Simulation summary

## In7AlP8 (space group F-43m), Si on Al's site, in the growth that favours it most
r²SCAN+rVV10 with HSE06 band edges results
formation energy (charge +1, Fermi level at VBM): -0.60 eV
formation energy (charge 0, Fermi level at VBM): 1.08 eV

## CuLa₃GeSe₇ (space group P6₃), Ge monovacancy
r²SCAN+rVV10 with HSE06 band edges results
unpaired-spin count for q = +2: 0.00
unpaired-spin count for q = +1: 1
unpaired-spin count for q = 0: 0.00
unpaired-spin count for q = -2: 0.00
unpaired-spin count for q = -4: 0.00

## B2 AuSc, dilute-limit Si incorporation
r²SCAN results
remark: it replaces Au; with a chemical potential of -1.28 eV for the replaced atom
solution energy relative to the elemental solute: -0.80 eV

## CdₓGe₁₋ₓSe (x = 0.864) (space group P6₃mc), randomly mixed alloy
r²SCAN+rVV10 results
mean nearest-neighbor Cd–Se bond distance: 2.65 Å
mean nearest-neighbor Ge–Se bond distance: 2.69 Å